DFT results

Compound & Space group & System & Method & Remark & Result \\
\hline
single Co adatom on Ru(0001) with Ag in a quarter of its top layer & - & - & r²SCAN+rVV10 & this method missed its lab check on metal adatoms; the slab's magnetism may be an artefact; the added element's arrangement is assumed & energy of adsorption from the free atom (negative for stable adsorption) -4.135 eV \\
bromellite (beryllium oxide) & - & $\mathrm{H_{i}}$–$\mathrm{F_{O}}$ center, charge 0, Cs symmetry, local vibrational mode: the highest of 3, an asymmetric Be-H-Be stretch & RPBE at r²SCAN's lattice & rough, as the stretch pulls hard on its neighbours & harmonic vibrational wavenumber 2435 cm⁻¹ \\
SiH$_{3}$Cl/monoclinic HfO$_{2}$($\bar{1}$11) adsorption system, bare surface & - & molecular adsorption, coverage 0.76 nm⁻² & r²SCAN+rVV10 & partly dissociated, with a bond stretched by over 18%; at best metastable, as a reacted form is lower in r2SCAN+rVV10 & net Bader charge of the adsorbate 0.27 e; adsorption-induced change in vacuum level, ΔE$_{vac}$ 0.51 eV \\
PZT 50/50 & R3m & point defect $\mathrm{Ir_{Ti}}$ & HSE06 & - & shortest Ir–O separation, defect charge -5 1.99 Å; off-centre displacement of the Ir atom at charge -5 1.25 Å \\
HfS$_{2}$ (P-3m1) with 1.04% of the S sites occupied by Cl (3.1×10²⁰ cm⁻³) & - & layered bulk, neutral dopants in a periodic supercell, undoped r2SCAN+rVV10 lattice parameters, without SOC & r²SCAN on r²SCAN+rVV10 geometries & not checked against measurements & E$_{V}$(doped) − E$_{V}$(undoped) with the host cores aligned -0.029 eV; valence-band-edge spectral weight after doping 98 %; Cl contribution to the valence band maximum 0.2 %; ΔE$_{CBM}$ (doped minus undoped, host cores aligned) -0.028 eV; spectral weight retained by the conduction band edge 82 %; proportion of the CBM wavefunction residing on Cl 0.2 % \\
reaction Cu(P(CH3)3)(Cp)* → Cu(cyclo[CCHCHCHCH])(P(CH3)3)* + H* on Al-terminated θ-CuAl2(001) precovered with 3.3 (Cp) per nm² & - & surface cell area 1.83 nm² & RPBE//rev-vdW-DF2 & the surface itself rearranges; the layer rearranges into a higher form than its reference, and a lower one may exist; the search may have missed a lower arrangement of the layer; it binds differently on the clean surface & difference in gas-referenced transition-state energy between the covered and clean surfaces (covered − clean) 2.28 eV \\
HZO & Pc & $\mathrm{Sr_{Hf}}$–$\mathrm{N_{O}}$ center, polar orthorhombic phase, Hf and Zr in alternate (001) planes, charge -1, on the O site with 2 Hf at 2.12 to 2.24 Å and 2 Zr at 2.15 to 2.26 Å, atom: Sr with 7 O at 2.30 to 2.87 Å and 1 N at 2.53 Å, part of the defect & HSE06 ΔSCF on r²SCAN geometries & such values missed their lab check, which had only other elements & Sr 3d BE shift referenced to the strontium-on-hafnium defect with charge -2 0.62 eV \\
amorphous Ga-Zn mixed oxide with a molar Ga-to-Zn ratio of 5:1 & - & O atom (bonded to 3 Ga; 2.83 Å from the defect) at interstitial H (charge +1; as a hydroxyl; nearest metals Ga at 2.4 Å, Ga at 2.4 Å, Ga at 2.8 Å, Zn at 2.9 Å and Ga at 3.0 Å) & HSE06 on r²SCAN geometries & such values missed their lab check; a learned potential made the glass & electric quadrupole coupling constant C_Q of the O-17 nucleus 5.94 MHz \\
MgZnO$_{2}$ (space group 26, Pmc2₁) with an H concentration of 6.6×10²⁰ cm⁻³ on O sites (1.56% of them) & - & ordered alloy, periodic array of neutral dopants, site beside 2 Mg and 2 Zn, at the undoped r2SCAN lattice, site symmetry m, no spin-orbit coupling & LAK on r²SCAN geometries & not checked against measurements; another form is close in energy, and other methods may prefer it & dopant-induced energy shift of the lowest-lying state split from the valence-band edge -0.056 eV; share of the valence-band-edge spectral weight in the lowest split level 28 %; ΔE on doping of the 2nd-lowest split VBM level 0.013 eV; VBM spectral weight (second split component from the bottom) 61 % \\
germanium & - & $\mathrm{F_{i}}$–$\mathrm{V_{Ge}}$ center, at the measured lattice, charge -1, spin 1, about Cs symmetry, nucleus: Ge with 4 Ge at 2.45 Å, 2.45 Å from the atom with the most spin, mean of 2 alike & PBEsol on HSE06 geometries & the ground state is unsure; probably depends on the cell's size; not a gapped ground state in this method; the isotropic part lacks core polarization & ⁷³Ge Fermi contact hyperfine interaction -5.33 MHz; ⁷³Ge dipolar hyperfine constant T (A∥ = a$_{iso}$ + 2T) -0.88 MHz \\
vacuum-separated HfO$_{2}$ ($\bar{1}$11) slab containing 6 cation layers and constructed from the monoclinic structure (space group P21/c) & - & adsorbate 2 H$_{2}$O on each face, 2 La on Hf site(s) and 1 O vacancy per 44 Å² surface cell, dopants in the outermost cation layer & r²SCAN+rVV10 & not checked against measurements; includes a lasting rearrangement of the host; sensitive to the arrangement of H; the k-mesh can miss a band edge & ionization potential (IP) at the face nearest the dopants 6.26 eV; IE (face away from the dopants) 6.55 eV; electron affinity E$_{ea}$ of the film face nearer the dopant atoms 1.62 eV; EA (far face) 1.92 eV; calculated VBM–CBM gap (counting any surface states) 4.64 eV \\
amorphous InGaZnO4 (cooled at 3 K/ps) & - & In atom (bonded to 6 O; 3.88 Å from the defect) at an O vacancy holding two H (charge 0; as two H on metals; the missing O was bonded to 2 In and 2 Zn; nearest metals In at 2.0 Å, Zn at 2.0 Å, Zn at 2.2 Å, In at 2.7 Å and Ga at 3.3 Å) & r2SCAN & such values missed their lab check, which had only other elements; a learned potential made the glass; the sign means little, as η is near 1 & ¹¹⁵In quadrupolar coupling constant C_Q 125 MHz; electric field gradient asymmetry parameter 0.96 \\